First-principles data

r²SCAN+rVV10 gives initially unpassivated molybdenum (110) surface with fluorine adsorbed to an areal density of 14.3 atoms/nm² (surface unit cell of 0.84 nm²) (remark: from a provisional projection) a bond-averaged F-Mo ICOHP for added F atoms with Mo coordination number 3 of -2.06 eV and a mean F-Mo bond order (ICOBI) for added F bonded to 3 Mo of 0.22.
rev-vdW-DF2 with HSE06 band edges gives Li on Zr's site in ZrO2 (space group Pca21) (with the pure elements as reservoirs) (remark: not checked against measurements) a formation energy (EF = Eg/2) of 6.13 eV and a ground-state defect charge for EF − EV = Eg/2 of -3 e.
LAK on r²SCAN geometries gives an O vacancy (charge +1; the missing O was bonded to 2 In and 1 Zn; nearest metals In at 1.9 Å, In at 1.9 Å, Zn at 2.9 Å, Zn at 3.4 Å and Ga at 3.6 Å) in a-InGaZnO4 (remark: not checked against measurements; a learned potential made the glass; this form is never the stable one in HSE06) an rms width of the whole ESR spectrum from In, Ga and H hyperfine coupling of 253.8 mT, a standard deviation σ of the entire In, Ga and H hyperfine pattern in ESR after removing the nucleus with the largest contribution of 111.9 mT and a spin participation ratio (as a fraction of a cell of about 170 atoms) of 0.046.
HSE06-D3(BJ)//r²SCAN+rVV10 with a ωB97M-V cluster correction gives the etch step (*O)3SiF + CF2(g) → (*O)2SiF-CF2-*O (CF2 inserting into the Si-O back bond) on hydroxylated (101) face of α-cristobalite (SiO2) bearing 4.9 Q³ silanols per nm² (1.63 nm² supercell) (remark: not checked against measurements) an adsorption energy E_ads before reaction (negative = exothermic) of -0.40 eV and an energy of the product state with respect to the non-interacting reactants of -0.53 eV.